Calculated properties

According to ωB97M-V//r²SCAN+rVV10, the reaction La* + F* + Hacac(g) → La(acac)* + HF(g) at a top La atom (originally bonded to 9 F) on (0001) facet of LaF₃ (1.33 nm^2 surface supercell) (remark: not checked against measurements) has a ligand uptake energy (negative = exothermic) of -0.13 eV.
According to HSE06-D3(BJ)//r²SCAN+rVV10, the reaction Zr(hfac)2* + F* + Hhfac(g) → Zr(hfac)3* + HF(g) at a top Zr atom (originally bonded to already come out onto the surface, 6.4 Å from its site, and has 6 F) on m-ZrO₂(1̄11) fluorinated to 18.0 F per nm² (with surface reconstruction, 1.33 nm² surface cell) (remark: not checked against measurements; crowded by its periodic images; the surface has many rebuilt forms, and lower ones may exist; the surface is metastable, as it has a lower form) has a ligand uptake energy (negative = exothermic) of 0.05 eV.
At the RPBE//r²SCAN+rVV10 level, the reaction Hf(OCH3)* + F* + CH3OH(g) → Hf(OCH3)2* + HF(g) at a top Hf atom (originally bonded to 6 F) on (100) facet of HfF₄ (1.52 nm^2 surface supercell) (remark: not checked against measurements; a state may be metastable) shows a ligand uptake energy (negative = exothermic) of 0.53 eV.
According to ωB97M-V//r²SCAN+rVV10, the reaction Al(CH3)2* + F* + CH4(g) → Al(CH3)3* + HF(g) at a top Al atom (originally bonded to 5 F) on α-AlF₃ (112̄0) (1.39 nm^2 surface supercell) (remark: not checked against measurements; a state may be metastable; includes a rearrangement of the surface) has a ligand uptake energy (negative = exothermic) of 2.59 eV.
At the HSE06-D3(BJ)//r²SCAN+rVV10 level, the reaction AlI* + F* + HI(g) → AlI2* + HF(g) at a top Al atom (originally bonded to 3 F and 3 O) on fluorine-passivated α-Al₂O₃(0001) with 10.2 fluorine atoms per nm² (with surface reconstruction, 1.37 nm² surface cell) (remark: not checked against measurements; a state may be metastable; the starting site has a lower form; the surface has many rebuilt forms, and lower ones may exist) shows a ligand uptake energy (negative = exothermic) of 0.07 eV.
At the r²SCAN+rVV10 level, the reaction Hf(SCH3)3* + CH3SH(g) → Hf(SCH3)4* + H* (on O) at a top Hf atom (originally bonded to 6 O) on clean (1̄11) facet of m-HfO₂ (1.31 nm^2 surface supercell) (remark: not checked against measurements; a state may be metastable; the last uptake includes an O atom's return to its site) shows a ligand uptake energy (negative = exothermic) of -0.76 eV.
According to ωB97M-V//r²SCAN+rVV10, the reaction GaCl3(NH3)* + NH3(g) → GaCl3(NH3)2* at a top Ga atom (originally bonded to 3 O) on clean β-Ga₂O₃(010) (1.37 nm^2 surface supercell) (remark: not checked against measurements; a state may be metastable; the surface is metastable, as it has a lower form) has a ligand uptake energy (negative = exothermic) of -0.99 eV.
According to rev-vdW-DF2//r²SCAN+rVV10, the reaction Zn* + F* + H2O(g) → Zn(OH)* + HF(g) at a top Zn atom (originally bonded to 4 F and 1 O) on fluorinated wurtzite ZnO(10-10), with 11.9 F per nm² (1.34 nm² cell) (remark: not checked against measurements; the surface is metastable, as it has a lower form) has a ligand uptake energy (negative = exothermic) of -0.03 eV.
According to rev-vdW-DF2//r²SCAN+rVV10, the reaction Zr* + F* + HI(g) → ZrI* + HF(g) at a top Zr atom (originally bonded to 6 F) on β-ZrF4(100) (1.54 nm² cell) (remark: not checked against measurements) has a ligand uptake energy (negative = exothermic) of 0.41 eV.